Computed values

low-density non-crystalline InGaZnO4 (mass density 5.53 g/cm³), In atom (bonded to 6 O; 3.62 Å from the defect) at an O vacancy holding two H (charge +2; as one H on metal and a hydroxyl; the missing O was bonded to 2 In and 2 Zn; nearest metals In at 1.9 Å, In at 2.1 Å, Zn at 2.4 Å, Zn at 3.1 Å and Ga at 3.6 Å) by r2SCAN (remark: such values missed their lab check, which had only other elements; a learned potential made the glass) -> indium-115 quadrupolar coupling C_Q 122 MHz, electric field gradient asymmetry parameter 0.74